Task: estimate the DFT-PBEsol result for Fr2Au6Se3S (Cm).
Answer: hole mass (harmonic mean over directions) 0.457 m_e, shear modulus (Hill average) 5.40 GPa, Young's modulus (Hill average) 14.09 GPa, highest zone-centre vibration of the computed cell 333.6 cm⁻¹, energy of mixing from FrAu3Se2 and FrAu3S2 in the P-3m1 structure 1.005 meV/atom and Poisson's ratio (Hill average) 0.305

Task: estimate the DFT-PBEsol result for LiZrPtIn (F-43m).
Answer: formation energy -0.79 eV per atom